First-principles data

compound  symmetry  functional  ΔH_mix relative to In2AlAs3 (Pm) and Ga2AlAs3 (Pm) [meV/atom]
In3GaAl2As6  Pm  PBEsol  10.44